DFT results

Q: What does HSE06 (partly with r2SCAN force constants) + T-matrix and Boltzmann transport give for Ge on Ga's site in ZnInGaO4 (R3m) (ordered model, charge +1, no free-carrier scattering, 1e20 defects/cm³) (remark: the same calculation in r2SCAN missed its lab check on dopants that give free carriers; the defect's scattering is probably a little low; the real, disordered material conducts heat much less well)?
A: The lattice thermal conductivity at 300 K (perpendicular to c) is 27.7 W/(m K) and the lattice thermal conductivity at 300 K (along c) is 19.3 W/(m K).